formula	symmetry	case	method	remark	formation energy [eV]
BaMo6Te8	R-3	neutral C interstitial, 30-atom cell, from the pure elements	optB88-vdW	doubtful: it includes the strain energy of another functional's geometry	2.67